First-principles data

mBEEF gives Si substituting for As in β-As2Te3 (space group R-3m) (1 in 14) (remark: doubtful: it includes the strain energy of another functional's geometry) a substitution energy of 0.5 eV.